Simulation summary

r2SCAN+rVV10 run on hydroxylated m-HfO2(001) surface at a bridging OH coverage of 7.6 nm⁻², band of the antisymmetric Hf-O stretch of OH bonded to two Hf (4 modes per cell) at the reacting site after the step O-H* + MoO2Cl2 → O-MoO2Cl* + HCl, 1.1 nm² cell (remark: not checked against measurements; the product may have lower forms; less sure, as it couples to atoms that were held) finished: infrared intensity (per cell, field normal to the surface) = 19 km/mol
r2SCAN meta-GGA run on a-InGaO (In:Ga = 3:1), O atom (bonded to 2 In and 1 Ga; to 3 In and 1 Ga without the defect; 2.11 Å from the defect) at interstitial H (charge +1; as a hydroxyl; nearest metals Ga at 2.5 Å, In at 2.5 Å, In at 2.6 Å, In at 2.6 Å and In at 3.1 Å) (remark: not checked against measurements; a learned potential made the glass; without the cell's charged background, about 0.2 eV higher per unit of positive charge; with the core hole its sign may differ) finished: initial-state O 1s binding-energy shift (relative to its element's mean in the defect-free film) = 0.00 eV, initial-state O 1s binding-energy shift (relative to the same atom without the defect) = -0.38 eV
r2SCAN meta-GGA run on GaN:Sc (P63mc, [Sc] = 1.2×10²¹ cm⁻³, 2.78% of Ga sites), periodic array of neutral dopants, at the undoped r2SCAN lattice, no spin-orbit coupling (remark: not checked against measurements) finished: mean energy of the Sc d level in the conduction band (above the valence band edge) = 4.88 eV, bottom of the Sc d level in the conduction band (above the valence band edge) = 4.53 eV, top of the Sc d level in the conduction band (above the valence band edge) = 5.82 eV, filling of the Sc d level in the conduction band = 0.0 %, share on Sc of the Sc d level in the conduction band = 49 %
r2SCAN+rVV10 run on bare ruthenium (0001) substrate, band of the symmetric Ru-C stretch of CH2 bonded to C and two Ru (one mode per cell) at the reacting site after the step Et* → CH2=CH2* + H* (earlier: Et is adsorbed alone), 1.0 nm² cell (remark: the product may have lower forms) finished: mean length of the stretching bonds = 2.209 Å, Cartesian force constant between the bond's two atoms (along the bond) = 4.0 eV/Å², share of the named motion in the band = 72 %
HSE06-D3(BJ)//r2SCAN+rVV10 run on α-cristobalite SiO2(101) with a surface NH2 density of 4.9 nm⁻², etch step (*O)3Si(NH2) + HF(g) + H2O(g) → (*O)2SiF(NH2) + *OH + H2O(g) (HF breaking the Si-O back bond, with H2O as the proton's relay), 1.63 nm² cell (remark: not checked against measurements; a better way to the gas may need less; the surface is metastable, as it has a lower form) finished: desorption energy of the gaseous product = 0.63 eV
ωB97M-V/C-PCM//B3LYP-D4 run on aqueous F⁻ attack on the Si-H bond of Si(SiH3)(OH)2-H, a cluster model of silicon, in the presence of NH4⁺, 3 further explicit waters, etchant at 1 mol/L, its parts already together, associative path (remark: this method missed its lab check) finished: Gibbs energy of the reactant complex relative to the separated reactants (25 °C) = 10.5 kJ/mol, Gibbs energy of the first transition state relative to the separated reactants (Si-F forms, 25 °C) = 35.3 kJ/mol, Gibbs energy of the intermediate relative to the separated reactants (adduct, 25 °C) = 21.4 kJ/mol, Gibbs energy of the second transition state relative to the separated reactants (Si-H breaks and H transfer, 25 °C) = 60.4 kJ/mol, Gibbs energy of the product complex relative to the separated reactants (25 °C) = -71.1 kJ/mol
HSE06 hybrid DFT run on C in Fd-3m, Ag on C's site, charge 0, spin 3/2, about Td symmetry, nucleus: C with 4 C at 1.54 to 1.56 Å, 2.96 Å from the atom with the most spin, mean of 12 alike finished: principal ¹³C hyperfine value (smallest in size) = 2.84 MHz, principal ¹³C hyperfine value (middle in size) = 3.98 MHz, principal ¹³C hyperfine value (largest in size) = 4.17 MHz, core-polarization part of the isotropic ¹³C hyperfine coupling = -0.68 MHz
ωB97M-V/C-PCM//B3LYP-D4 run on Ge–Si bond oxidation reaction between Ge(SiH3)2(OH)-SiH3 (cluster representation of SiGe) and the aqueous H2O2/HF system, 3 further explicit waters, etchant at 1 mol/L, its parts already together, multistep oxidation (remark: this method missed its lab check; the change with temperature is unreliable; ωB97M-V's barriers for Ge and SiGe are far above those from measured etch rates) finished: log10 of the Eyring rate per bond in s⁻¹ (80 °C, 1 mol/L of preassociated etchant) = 0.9
HSE06 hybrid DFT run on monoclinic ZrO2 in P21/c, Co on Zr's site, charge -2, spin 3/2, about C1 symmetry, nucleus: O with 3 Zr at 2.11 to 2.21 Å and 1 Co at 2.23 Å, 2.23 Å from the atom with the most spin finished: principal ¹⁷O hyperfine value (smallest in size) = -7.31 MHz, principal ¹⁷O hyperfine value (middle in size) = -7.36 MHz, principal ¹⁷O hyperfine value (largest in size) = -13.2 MHz, core-polarization part of the isotropic ¹⁷O hyperfine coupling = 0.89 MHz
r2SCAN+rVV10//rev-vdW-DF2 run on reaction HF* → F* + H* on Si-terminated TaSi2(10-12) precovered with 19.6 F per nm², 1.53 nm² cell (remark: the same calculation in rev-vdW-DF2 missed its lab check on clean surfaces' barriers; the surface itself rearranges; the layer rearranges into a lower form than its reference; the layer has a lower arrangement that the search missed; counts from the reactant's rearranged layer; the top may be too high, as its layer is in a higher form than the reactant's; may include a further rebuilding of the surface; a lower path, on which other bonds change too, may exist) finished: activation barrier from the adsorbed reactant = 2.49 eV
RPBE//rev-vdW-DF2 run on elementary step Si2Cl6* → SiCl2SiCl3* + Cl* on the Co/Si-terminated CoSi(100) surface precovered by 2.6 Me-amd nm⁻², 1.56 nm² cell, Me-amd: N,N'-dimethylacetamidinate (remark: the saddle has no imaginary mode on a rigid slab; the reactant is unbound in this method, so this means little) finished: activation barrier from the adsorbed reactant = 0.10 eV
r2SCAN meta-GGA run on CoAl in Pm-3m, No. 221, in compression along [100], other stresses relaxed (remark: run without spin, though a magnetic state lies lower at the highest stress; past the first instability in r2SCAN) finished: volume change (at 20% compressive strain) = -8.2 %, volume change (at 22% compressive strain) = -6.9 %, volume change (at 24% compressive strain) = -6.4 %, volume change (at 26% compressive strain) = -6.2 %, volume change (at 28% compressive strain) = -5.2 %, volume change (at 30% compressive strain) = -5.4 %